First-principles data

Within r2SCAN+rVV10, orthorhombic Ge2STe (Pmc21, No. 26) is found to have a cell parameter a of 3.882 Å, a cell parameter along the b axis of 4.602 Å, a lattice constant c of 11.13 Å, a D_calc of 5.091 g cm⁻³, a mean nearest-neighbor separation of 2.496 Å and an average layer-to-layer distance of 5.566 Å.
A tungsten atom occupying a hafnium lattice site (WHf) in hexagonal ScHfPt4In2 (P-6m2, No. 187) (substituted fraction x = 1/4) was studied in r2SCAN, where its cell parameter a equals 4.463 Å, its lattice constant c equals 8.538 Å, its average distance from the impurity site to the 8 nearest atoms equals 2.834 Å and its relative change in volume per atom equals -0.972 %.